DFT results

| compound | space group | system | theory | result |
|---|---|---|---|---|
| Ba1 H2 S1 Sr1 | C2/m, #12 | - | r2SCAN-L | V/N 23.1 Å^3/atom |
| Ge5 Se2 Sn2 Te5 | Cm, #8 | neutral antisite tin on the germanium sublattice (site 4 of 5), 42 atoms/cell | HSE06 | calculated largest E_g near the Fermi energy 0.645 eV; calculated energy gap between occupied and unoccupied states 0.645 eV |
| Al8 Cu3 Ir2 Ni3 | P4mm, #99 | lithium dopant on a copper site (next to 8 Al, 1 Cu and 5 Ir), 1 of 6 replaced | PBEsol | substitutional energy -0.38 eV |
| Hf1 Ir3 Ru3 Sc3 Zr2 | Imm2, #44 | - | HSE06 | calculated energy band gap 0.00 eV |